Task: estimate the HISS result for the (100) FePt2Ni surface (space group I-4m2) (thickness t = 9.3 Å) (remark: doubtful: it includes the strain energy of another functional's geometry).
Answer: specific surface energy 1.8 J/m2

Task: estimate the LAK result for the (010) Li2TaO3 surface (space group C2/m) (thickness t = 13.2 Å) (remark: doubtful: it includes the strain energy of another functional's geometry).
Answer: specific surface energy 1.8 J/m2

Q: What does MEAM (force field) give for the (0001) D024 TiPt3 surface (thickness t = 11.2 Å)?
A: The specific surface energy is 2.2 J/m2.

Task: estimate the LDA+SOC result for the (010) UCdO4 surface (space group Cmmm) (thickness t = 14.1 Å).
Answer: specific surface energy 0.4 J/m2

Task: estimate the PBEsol result for the (110) TiAu2Al surface (space group Fm-3m) (thickness t = 4.5 Å).
Answer: specific surface energy 1.4 J/m2

Q: What does r²SCAN+SOC give for the (010) Th2Al2C3 surface (space group Pnnm) (thickness t = 17.3 Å)?
A: The specific surface energy is 2.1 J/m2.

Task: estimate the HSE06 result for the (11-20) LaAu2ZnGa2 surface (space group P-3m1) (thickness t = 8.8 Å) (remark: doubtful: it includes the strain energy of another functional's geometry).
Answer: specific surface energy 1.0 J/m2

Q: What does r²SCAN+rVV10+SOC give for the (110) surface of CdZnS2 (space group Pmn21) (6.8 Å film) (remark: doubtful: it includes the strain energy of another functional's geometry)?
A: The specific surface energy is 0.5 J/m2.

Q: What does AM05 give for the (110) surface of LaZrPd2 (space group P4/mmm) (4.7 Å film) (remark: doubtful: it includes the strain energy of another functional's geometry)?
A: The specific surface energy is 1.2 J/m2.

Task: estimate the PBEsol result for the (0001) surface of Nb3Se4 (space group P63/m) (3.4 Å film).
Answer: specific surface energy 0.8 J/m2

Task: estimate the optB88-vdW result for the (110) surface of CaCuBi (space group F-43m) (9.3 Å film) (remark: doubtful: it includes the strain energy of another functional's geometry).
Answer: specific surface energy 0.8 J/m2

Q: What does r²SCAN+D3(BJ) give for the (10-11) Rh2Pd3 surface (space group R-3m) (thickness t = 9.4 Å)?
A: The specific surface energy is 2.5 J/m2.

Task: estimate the r²SCAN result for the (110) Ag7Cu3 surface (space group P4/mmm) (thickness t = 8.1 Å).
Answer: specific surface energy 1.1 J/m2

Q: What does r²SCAN give for the (100) surface of Au4Ag5In (space group C2/m) (14.5 Å film)?
A: The specific surface energy is 1.1 J/m2.

Task: estimate the MACE-MPA-0 (machine-learned potential) result for the (100) ScRhPtIn surface (space group I-4m2) (thickness t = 12.8 Å).
Answer: specific surface energy 1.3 J/m2

Task: estimate the SCAN+rVV10 result for the (100) surface of Rh2InSn (space group I4/mmm) (8.7 Å film).
Answer: specific surface energy 1.1 J/m2

Task: estimate the HSE06 result for the (001) WRh3 surface (space group Pmmn) (thickness t = 4.7 Å) (remark: doubtful: it includes the strain energy of another functional's geometry).
Answer: specific surface energy 2.6 J/m2

Task: estimate the PBEsol result for the (100) CoAl3 surface (space group P42/mnm) (thickness t = 6.2 Å).
Answer: specific surface energy 2.1 J/m2

Q: What does BEEF-vdW give for the (110) Sc4ZrRh5 surface (space group P4/mmm) (thickness t = 9.1 Å) (remark: doubtful: it includes the strain energy of another functional's geometry)?
A: The specific surface energy is 1.6 J/m2.

Q: What does HSE12 give for the (010) Ba2CaAg2S4 surface (space group C2/m) (thickness t = 6.1 Å) (remark: doubtful: it includes the strain energy of another functional's geometry)?
A: The specific surface energy is 0.9 J/m2.

Q: What does PET-OMat-S (machine-learned potential) give for the (11-20) SrGa5 surface (space group P6/mmm) (thickness t = 4.6 Å)?
A: The specific surface energy is 0.5 J/m2.

Q: What does r²SCAN+D3(BJ)-ATM give for the (001) Hf2N surface (space group Pnnm) (thickness t = 9.6 Å)?
A: The specific surface energy is 2.7 J/m2.

Task: estimate the PET-OMat-S (machine-learned potential) result for the (100) TiCoNi2Si2 surface (space group P21/m) (thickness t = 11.4 Å).
Answer: specific surface energy 1.9 J/m2

Q: What does PET-OMAD-S (machine-learned potential) give for the (010) Cs2SrZn2Se4 surface (space group C2/m) (thickness t = 6.3 Å)?
A: The specific surface energy is 0.5 J/m2.

Task: estimate the HSE06 result for the (001) LaSe2 surface (space group P21/c) (thickness t = 12.6 Å).
Answer: specific surface energy 0.7 J/m2

Q: What does r²SCAN+SOC give for the (10-10) surface of BaCu2Si (space group P63/mmc) (10.7 Å film)?
A: The specific surface energy is 1.1 J/m2.

Q: What does r²SCAN give for the (11-20) Ru2BiO6 surface (space group P-31m) (thickness t = 5.2 Å)?
A: The specific surface energy is 1.1 J/m2.

Q: What does HISS give for the (001) Mn6FeCo5 surface (space group Immm) (thickness t = 11.9 Å) (remark: doubtful: it includes the strain energy of another functional's geometry)?
A: The specific surface energy is 1.1 J/m2.

Q: What does HSE06 give for the (10-10) Cs5CuAs2 surface (space group R-3m) (thickness t = 8.8 Å) (remark: doubtful: it includes the strain energy of another functional's geometry)?
A: The specific surface energy is 0.2 J/m2.

Q: What does HSEsol give for the (100) surface of Ru3Rh (space group Imm2) (4.0 Å film) (remark: doubtful: it includes the strain energy of another functional's geometry)?
A: The specific surface energy is 3.5 J/m2.

Q: What does r²SCAN give for the (0001) Fe7Ni2 surface (space group P-3m1) (thickness t = 7.3 Å)?
A: The specific surface energy is 3.0 J/m2.

Q: What does r²SCAN+rVV10 give for the (110) surface of IrNi3 (space group P4/mmm) (9.2 Å film) (remark: doubtful: it includes the strain energy of another functional's geometry)?
A: The specific surface energy is 2.9 J/m2.